First-principles data

| Compound | Space group | Functional | Result |
|---|---|---|---|
| Pt2AgGa | P4/mmm, #123 | r2SCAN | crystallographic density Dx 15.35 g/cc; ΔE vs. competing phases 85 meV per atom; cohesion energy 4.62 eV atom⁻¹; DOS(EF) 0.17 per eV per atom |
| SrCoRuO5 | C2/c | r2SCAN+U | crystallographic density Dx 5.28 g/cc; ΔE vs. competing phases 38 meV per atom |
| Hf5Ge2Sb2 | Cmce, #64 | r2SCAN | crystallographic density Dx 11.46 g/cc; ΔE vs. competing phases 11 meV per atom; cohesion energy 5.65 eV atom⁻¹; DOS(EF) 0.37 per eV per atom |
| Nd3NTe3 | Pnma, #62 | HSE06 | crystallographic density Dx 6.53 g/cc; ΔE vs. competing phases 25 meV per atom |
| AlTiN2 | P4/mmm, #123 | r2SCAN | crystallographic density Dx 4.74 g/cc; ΔE vs. competing phases 267 meV per atom; cohesion energy 5.98 eV atom⁻¹; DOS(EF) 0.25 per eV per atom |
| W11MoO36 | Pmmm, #47 | r2SCAN+U | crystallographic density Dx 6.24 g/cc; ΔE vs. competing phases 47 meV per atom |
| Ho2GeBr2 | R-3m, #166 | HSE06+D3 | crystallographic density Dx 6.89 g/cc; ΔE vs. competing phases -36 meV per atom |
| Y3C2 | P-3m1, #164 | rev-vdW-DF2 | crystallographic density Dx 4.71 g/cc; ΔE vs. competing phases 11 meV per atom; DOS(EF) 0.45 per eV per atom |